Formula & Symmetry & Case & Method & Result \\
\hline
GaSe2 & P1, no. 1 & free carriers (electrons) & HSE06 with spin–orbit coupling & Seebeck coefficient α for a doping density of 1e+18/cm³ at 300 K -415 μV K⁻¹; Seebeck coefficient α for a doping density of 1e+19/cm³ at 300 K -244 μV K⁻¹; Seebeck coefficient α for a doping density of 1e+20/cm³ at 300 K -121 μV K⁻¹; Seebeck coefficient α for a doping density of 1e+21/cm³ at 300 K -44 μV K⁻¹ \\
1T-HfSe2 & P-3m1, no. 164 & - & r2SCAN+rVV10 & rms displacement of Hf along c at 298 K 0.119 angstrom; rms displacement of Hf perpendicular to c at 298 K 0.081 angstrom; rms displacement of Se along c at 298 K 0.098 angstrom; rms displacement of Se perpendicular to c at 298 K 0.088 angstrom \\
Sr6SbP3 & P21/m, no. 11 & hole carriers & HSE06 with spin–orbit coupling & peak relaxation-time-normalized power factor at 300 K 16 ×10¹⁰ W/(m K² s); peak relaxation-time-normalized power factor at 600 K 23 ×10¹⁰ W/(m K² s); peak relaxation-time-normalized power factor at 900 K 26 ×10¹⁰ W/(m K² s) \\
Ce(AsO4)F & Pnma, no. 62 & - & DFT-r2SCAN & frequency of the strongest IR mode 734 1/cm; integrated intensity of the strongest infrared absorption band 1536 km/mol; sum of infrared (IR) band intensities 7428 km/mol; highest longitudinal-optic (LO) polar mode frequency 936 1/cm \\